Simulation summary

Compound	Case	Method	Remark	Result
amorphous HfO2 surface with OH at an areal density of 6.7 nm⁻²	C atom (bonded to 3 H and N; one of 6 alike) of intact adsorbed HfCp(NMe2)3, adsorbed at a surface density of 0.84 × 10¹⁴ per cm²	r2SCAN ΔSCF on r2SCAN+rVV10 geometries	its lab check passed, but had no case like this; one small patch, and a learned potential made the glass; at best metastable, as a reacted form is lower; a bond of the surface opens	C 1s BE (vs. E_vac of the adsorbate-free surface, one-point calibration to experiment) 290.18 eV
amorphous SiO2 surface with OH at an areal density of 4.1 nm⁻²	C atom (in a molecule with no bond to the surface; bonded to H, 2 C and Mo; one of 12 alike) of intact adsorbed Mo(C6H6)2, adsorbed at a surface density of 0.69 × 10¹⁴ per cm²	r2SCAN ΔSCF on r2SCAN+rVV10 geometries	its lab check passed, but had no case like this; one small patch, and a learned potential made the glass; the surface is metastable, as it has a lower form	C 1s BE (vs. E_vac of the adsorbate-free surface, one-point calibration to experiment) 290.06 eV
amorphous InGaZnO4 surface with OH at an areal density of 6.9 nm⁻²	C atom (in C6H15O3Si; bonded to 3 H and C; one of 3 alike) of the adsorbed product of the step O-H* + Si(OEt)4 → O-Si(OEt)3* + EtOH, adsorbed at a surface density of 0.86 × 10¹⁴ per cm²	r2SCAN ΔSCF on r2SCAN+rVV10 geometries	its lab check passed, but had no case like this; one small patch, and a learned potential made the glass; the surface is metastable, as it has a lower form; the product may have lower forms	C 1s BE (vs. E_vac of the adsorbate-free surface, one-point calibration to experiment) 289.72 eV
ruthenium (0001) bearing a complete H adlayer in the fcc positions	C atom (bonded to 3 H and N; one of 8 alike) of intact adsorbed Zr(NMe2)4, adsorbed at a surface density of 0.99 × 10¹⁴ per cm²	PBEsol ΔSCF on r2SCAN+rVV10 geometries	its lab check passed, but had no case like this; partly dissociated, with a bond stretched by over 18%; a bond of the surface opens	Fermi-referenced C 1s XPS binding energy calibrated to a single measured peak 285.24 eV
distorted, bare (100) slab of cubic TaN	C atom (in C3H9Si; bonded to 3 H and Si; one of 3 alike) of reacted SiHMe3 (split into C3H9Si (on N) and H (on Ta)), adsorbed at a surface density of 0.65 × 10¹⁴ per cm²	RPBE ΔSCF on r2SCAN+rVV10 geometries	its lab check passed, but had no case like this; the thin slab distorts; the surface is metastable, as it has a lower form; the slab is probably too thin, so it may be 0.4 eV off; other products may be lower	Fermi-referenced C 1s XPS binding energy calibrated to a single measured peak 285.02 eV
clean α-Al2O3(0001) slab	C atom (bonded to H and 2 C) of intact adsorbed acetylacetone (enol), adsorbed at a surface density of 0.73 × 10¹⁴ per cm²	r2SCAN ΔSCF on r2SCAN+rVV10 geometries	at best metastable, as a reacted form is lower; less sure, as electrons probably drifted into a level that the hole pulls down	C 1s BE (vs. E_vac of the adsorbate-free surface, one-point calibration to experiment) 290.62 eV
half-monolayer (2×1) phase of O in triply coordinated sites on Mo(110)	C atom (bonded to 3 H and N; one of 8 alike) of intact adsorbed Zr(NMe2)4, adsorbed at a surface density of 0.89 × 10¹⁴ per cm²	PBEsol ΔSCF on r2SCAN+rVV10 geometries	its lab check passed, but had no case like this; partly dissociated, with a bond stretched by over 18%	Fermi-referenced C 1s XPS binding energy calibrated to a single measured peak 285.20 eV
clean AlN(10-10)	C atom (in CF; bonded to F, and to N and Al of the surface) of reacted CF2 (split into CF (on Al and N) and F (on Al)), adsorbed at a surface density of 1.08 × 10¹⁴ per cm²	r2SCAN ΔSCF on r2SCAN+rVV10 geometries	its lab check passed, but had no case like this; other products may be lower; less sure, as electrons probably drifted into a level that the hole pulls down	C 1s BE (vs. E_vac of the adsorbate-free surface, one-point calibration to experiment) 291.89 eV
clean Rh(111)	C atom (in CH; bonded to H, and to 3 Rh of the surface) of reacted CH2 (split into CH (on Rh) and H (on Rh)), adsorbed at a surface density of 1.01 × 10¹⁴ per cm²	PBEsol ΔSCF on r2SCAN+rVV10 geometries	other products may be lower	Fermi-referenced C 1s XPS binding energy calibrated to a single measured peak 283.61 eV
bare, unpassivated NiSi(010) (space group No. 62, Pnma setting, b shortest)	C atom (bonded to 3 H and C; one of 2 alike) of intact adsorbed acetone, adsorbed at a surface density of 0.89 × 10¹⁴ per cm²	PBEsol ΔSCF on r2SCAN+rVV10 geometries	its lab check passed, but had no case like this; the thin slab distorts; the surface is metastable, as it has a lower form	Fermi-referenced C 1s XPS binding energy calibrated to a single measured peak 284.22 eV
bare Ir(111)	C atom (in C6H18N3Si; bonded to 3 H and N; C-N 1.45 Å) of reacted SiH(NMe2)3 (split into C6H18N3Si (on Ir) and H (on Ir)), coverage 0.98 per nm²	PBEsol ΔSCF on r2SCAN+rVV10 geometries	its lab check passed, but had no case like this; other products may be lower; the hole is probably overscreened in this small cell	Fermi-referenced C 1s XPS binding energy calibrated to a single measured peak 285.60 eV
bare β-Si3N4 (0001) surface	C atom (in C4H11NSi; bonded to 3 H and N; C-N 1.50 Å) of reacted SiMe3(NMe2) (split into C4H11NSi (on N and Si), H (on N) and CH3 (on Si)), adsorbed at a surface density of 0.67 × 10¹⁴ per cm²	PBEsol ΔSCF on r2SCAN+rVV10 geometries	its lab check passed, but had no case like this; the surface is metastable, as it has a lower form; other products may be lower	C 1s BE (vs. E_vac of the adsorbate-free surface, one-point calibration to experiment) 292.51 eV
clean GaN(10-10)	C atom (in C2H5O; bonded to 3 H and C) of reacted EtOH (split into C2H5O (on Ga) and H (on N)), adsorbed at a surface density of 1.01 × 10¹⁴ per cm²	r2SCAN ΔSCF on r2SCAN+rVV10 geometries	its lab check passed, but had no case like this; other products may be lower	C 1s BE (vs. E_vac of the adsorbate-free surface, one-point calibration to experiment) 289.42 eV
Si(100)-(2×1) with every dimer capped by one OH and one H, the OH groups aligned on one side of the row	C atom (in C12H33HfN4; bonded to 2 H, N and C; C-N 1.48 Å, C-C 1.51 Å) of reacted Hf(NEtMe)4 (turned into C12H33HfN4 (with H from the slab, on O)), adsorbed at a surface density of 0.42 × 10¹⁴ per cm²	r2SCAN ΔSCF on r2SCAN+rVV10 geometries	its lab check passed, but had no case like this; other products may be lower	C 1s BE (vs. E_vac of the adsorbate-free surface, one-point calibration to experiment) 290.63 eV